DFT results

Q: What does PBEsol give for cubic perovskite TaAgO3?
A: The wavenumber of the lowest-lying optical phonon at the Brillouin zone centre (negative if imaginary) is 42.83 cm⁻¹.

Task: estimate the MACE-MPA-0 (machine-learned potential) result for Li6O2ClBr in P4/mmm (+3.6% uniaxial strain along [001], other dimensions held).
Answer: wavenumber of the lowest-lying optical phonon at the Brillouin zone centre (negative if imaginary) 90.74 cm⁻¹

Q: What does r2SCAN give for Al4P3As in Amm2 (+2.4% uniaxial strain along [010], other dimensions held)?
A: The wavenumber of the lowest-lying optical phonon at the Brillouin zone centre (negative if imaginary) is 96.74 cm⁻¹, the direction-averaged optical dielectric constant is 7.589 and the directionally averaged long-wavelength refractive index is 2.755.

Task: estimate the PBE+D3(BJ) result for TiHfS4 in P-3m1 (+2% biaxial strain in the (0001) plane, other dimensions held).
Answer: wavenumber of the lowest-lying optical phonon at the Brillouin zone centre (negative if imaginary) -25.85 cm⁻¹

Q: What does PET-OMAD-S (machine-learned potential) give for In6Al2P7As in P3m1?
A: The wavenumber of the lowest-lying optical phonon at the Brillouin zone centre (negative if imaginary) is 27.42 cm⁻¹.

Q: What does SevenNet-l3i5 (machine-learned potential) give for AgCuIrRu in P4mm?
A: The wavenumber of the lowest-lying optical phonon at the Brillouin zone centre (negative if imaginary) is 77.22 cm⁻¹.

Task: estimate the RPBE+D3 result for an ultrathin sheet of Bi2Te2S.
Answer: wavenumber of the lowest-lying optical phonon at the Brillouin zone centre (negative if imaginary) 32.78 cm⁻¹

Q: What does MACE-MPA-0 (machine-learned potential) give for NiCoMn2Ge2 in P-6m2?
A: The wavenumber of the lowest-lying optical phonon at the Brillouin zone centre (negative if imaginary) is 50.98 cm⁻¹.

Task: estimate the PBE result for wurtzite CdS.
Answer: wavenumber of the lowest-lying optical phonon at the Brillouin zone centre (negative if imaginary) 43.58 cm⁻¹

Q: What does PET-OMat-S (machine-learned potential) give for InBSb2 in P3m1?
A: The wavenumber of the lowest-lying optical phonon at the Brillouin zone centre (negative if imaginary) is 21.66 cm⁻¹.

Task: estimate the PET-OMAD-S+D3(BJ) (machine-learned potential) result for MgCdPI in P3m1 (+1% biaxial strain in the (0001) plane, other dimensions held).
Answer: wavenumber of the lowest-lying optical phonon at the Brillouin zone centre (negative if imaginary) 34.24 cm⁻¹

Task: estimate the MACE-MPA-0 (machine-learned potential) result for SnGe4Si in P3m1 (-1.5% biaxial strain in the (11-20) plane).
Answer: wavenumber of the lowest-lying optical phonon at the Brillouin zone centre (negative if imaginary) 51.27 cm⁻¹

Q: What does r2SCAN give for 2H-GaCuO2?
A: The wavenumber of the lowest-lying optical phonon at the Brillouin zone centre (negative if imaginary) is 52.93 cm⁻¹, the direction-averaged optical dielectric constant is 5.472 and the directionally averaged long-wavelength refractive index is 2.339.

Q: What does MACE-MPA-0 (machine-learned potential) give for GeSi2 in I-4m2 (+0.5% biaxial strain in the (001) plane)?
A: The wavenumber of the lowest-lying optical phonon at the Brillouin zone centre (negative if imaginary) is 105.3 cm⁻¹.

Task: estimate the PBE result for In2CTe in R3m.
Answer: wavenumber of the lowest-lying optical phonon at the Brillouin zone centre (negative if imaginary) 55.54 cm⁻¹

Task: estimate the PBE result for YLuSe2F2 in R-3m (+0.8% biaxial strain in the (0001) plane).
Answer: wavenumber of the lowest-lying optical phonon at the Brillouin zone centre (negative if imaginary) 40.19 cm⁻¹ and direction-averaged optical dielectric constant 5.513

Q: What does CHGNet 0.3.0 (machine-learned potential) give for Zr3WO8 in P1?
A: The wavenumber of the lowest-lying optical phonon at the Brillouin zone centre (negative if imaginary) is 87.19 cm⁻¹.

Task: estimate the LDA result for β-InSe in P6_3/mmc.
Answer: wavenumber of the lowest-lying optical phonon at the Brillouin zone centre (negative if imaginary) 17.22 cm⁻¹

Q: What does PBEsol give for alpha-B in R-3m (-2.4% biaxial strain in the (10-10) plane, other dimensions held)?
A: The wavenumber of the lowest-lying optical phonon at the Brillouin zone centre (negative if imaginary) is 486.9 cm⁻¹, the direction-averaged optical dielectric constant is 9.590 and the directionally averaged long-wavelength refractive index is 3.097.
When unstrained B (beta-rhombohedral, R-3m) is measured, the electronic permittivity is 8.4 (polycrystal, short-wavelength side of the 21 um absorption band). When unstrained B (β-B, R-3m) is measured, the refractive index is 3.2 (at 1000 nm).

Q: What does SevenNet-l3i5 (machine-learned potential) give for NiCoW2Si2 in R-3m?
A: The wavenumber of the lowest-lying optical phonon at the Brillouin zone centre (negative if imaginary) is 110.3 cm⁻¹.

Q: What does MACE-MPA-0 (machine-learned potential) give for an ultrathin sheet of In2SeS?
A: The wavenumber of the lowest-lying optical phonon at the Brillouin zone centre (negative if imaginary) is 43.97 cm⁻¹.

Task: estimate the GFN1-xTB (tight binding) result for PbSi3CGe3 in Pmm2.
Answer: wavenumber of the lowest-lying optical phonon at the Brillouin zone centre (negative if imaginary) 53.98 cm⁻¹

Task: estimate the PBEsol result for GaBP2 in P-4m2 (on the lattice of AlBP2).
Answer: wavenumber of the lowest-lying optical phonon at the Brillouin zone centre (negative if imaginary) 165.1 cm⁻¹

Q: What does PET-OMat-S (machine-learned potential) give for Fe2N3 in P-3m1?
A: The wavenumber of the lowest-lying optical phonon at the Brillouin zone centre (negative if imaginary) is 162.9 cm⁻¹.